{"compound": "SiOC(CH₃)(CHC(CH₃)(O))(a) fragmentation to acac(a) + Si(a) on (101̄5)-oriented ruthenium", "system": "acac: acetylacetonate", "method": "r2SCAN+rVV10//rev-vdW-DF2", "remark": "the same calculation in rev-vdW-DF2 missed its lab check", "reaction barrier measured from the adsorbed reactant [eV]": 0.66}
{"compound": "decomposition of surface-bound Ta(CH₃) to Ta* and CH₃* on Al-terminated Al₃Ta (110)", "method": "rev-vdW-DF2", "remark": "this method missed its lab check", "reaction barrier measured from the adsorbed reactant [eV]": 0.91}
{"compound": "reaction AlH(N(CH3)2)2* → Al(N(CH3)2)2* + H* on Al/Co-terminated CoAl(110)", "method": "r2SCAN+rVV10//rev-vdW-DF2", "remark": "the same calculation in rev-vdW-DF2 missed its lab check; the slab's lower magnetic state isn't used", "reaction barrier measured from the adsorbed reactant [eV]": 0.12, "apparent activation energy relative to the gas-phase reactant [eV]": -3.49}
{"compound": "cyclo[CH₂CH₂CH₂CH₂CH₂CH₂CH₂CH]* → cyclo[CH₂CH₂CH₂CH₂CH₂CH₂CHCH]* + H* on Rh(211)", "method": "RPBE//rev-vdW-DF2", "reaction barrier measured from the adsorbed reactant [eV]": 0.14}
{"compound": "decomposition of surface-bound cyclo[CH(SiCl₃)CHCHCHCH] to surface cyclopentadienyl and surface SiCl₃ on CoSi₂(111) terminated by Si", "method": "RPBE//rev-vdW-DF2", "remark": "the reactant is unbound in this method, so this means little", "reaction barrier measured from the adsorbed reactant [eV]": 1.77}
{"compound": "the reaction SiClOH* → OH* + SiCl* on Si-terminated Mo5Si3(110)", "method": "RPBE//rev-vdW-DF2", "reaction barrier measured from the adsorbed reactant [eV]": 1.00}
{"compound": "reaction Ta((CH3)3CN)(NH3)* → Ta((CH3)3CN)(NH2)* + H* on N-terminated ε-TaN(10-11)", "method": "r2SCAN+rVV10//rev-vdW-DF2", "remark": "the same calculation in rev-vdW-DF2 missed its lab check", "reaction barrier measured from the adsorbed reactant [eV]": 0.64}
{"compound": "the reaction Mo(C2H5)Cp2Cl* → MoCp2Cl* + C2H5* on Mo(110)", "method": "optB88-vdW//rev-vdW-DF2", "remark": "the same calculation in rev-vdW-DF2 missed its lab check; a lower path, on which other bonds change too, may exist", "reaction barrier measured from the adsorbed reactant [eV]": 0.82}
{"compound": "formation of Mo(PF₃)₄* and PF₃* from Mo(PF₃)₅* on (101̄1)-oriented hexagonal MoSi₂ with a terminating Si layer", "method": "RPBE//rev-vdW-DF2", "reaction barrier measured from the adsorbed reactant [eV]": 0.65}
{"compound": "I loss from SiBrI₃* to give SiBrI₂* and I* on the Si-terminated (210) facet of TiSi (axis convention b < c < a)", "method": "r2SCAN+rVV10//rev-vdW-DF2", "remark": "the same calculation in rev-vdW-DF2 missed its lab check; an adsorbate has partly split; it probably has a faster way to split; further bonds break past the saddle", "reaction barrier measured from the adsorbed reactant [eV]": 0.15}
{"compound": "surface reaction Al(acac)(CH₃)₂(ads) → Al(CH₃)₂(ads) + acac(ads) on RhAl(110) with Al/Rh termination", "system": "acac: acetylacetonate", "method": "optB88-vdW//rev-vdW-DF2", "remark": "the same calculation in rev-vdW-DF2 missed its lab check; only an estimate, as no saddle converged", "reaction barrier measured from the adsorbed reactant [eV]": 1.18, "apparent activation energy relative to the gas-phase reactant [eV]": -0.36}
{"compound": "reaction iPr-dad* → CH3CH(CH3)NCHCH* + CH3CH(CH3)N* on Si-terminated NiSi2(111)", "system": "iPr-dad: 1,4-diisopropyl-1,4-diazabutadiene", "method": "rev-vdW-DF2", "remark": "this method missed its lab check", "reaction barrier measured from the adsorbed reactant [eV]": 1.45, "apparent activation energy relative to the gas-phase reactant [eV]": -1.23}